Calculations on MgMnPt2 [I4/mmm] with r2SCAN with spin–orbit coupling yield a m<sub>orb</sub>(Mn) for M ∥ c of 0.029 Bohr magnetons and an orbital contribution to the Mn magnetic moment with spins oriented along the a axis of 0.023 Bohr magnetons.

Calculations on CsCr<sub>4</sub>VSe<sub>8</sub> [P-1, No. 2] with DFT (r2SCAN) yield a heat of formation of -1.0 eV atom⁻¹.